Compound & Space group & Functional & Energy of mixing ΔE$_{mix}$ (reference states: Sr$_{2}$HfZrO$_{6}$ and Sr$_{2}$HfSnO$_{6}$, both in space group Pmna) [meV per atom] \\
\hline
monoclinic Sr$_{4}$Hf$_{2}$ZrSnO$_{12}$ & P2/m, monoclinic & PBEsol & -6.207 \\